Calculated properties

TM gives Zr7TaSi8 in Cm a density of states within about 0.4 eV of the Fermi level of 0.348 states/eV per atom.